DFT results

Compound, Case, Theory, Remark, "Permanent energy change from the Ar impact (relaxed slab with the Ar and any ejected species at rest, vs. untouched slab and free projectile) [eV]"
Si(111):H (one H per top Si atom) after exchange of 7.8 H per nm² for F, "one impact of a neutral 50 eV Ar atom, incident at 0° to the surface normal, trajectory 1.72 Å from F (height 1.6 Å above the top) and 1.72 Å from a top-level Si, 0 K slab", r2SCAN, "not checked against measurements; the slab is thin for this impact; one trajectory, not a mean", 17.33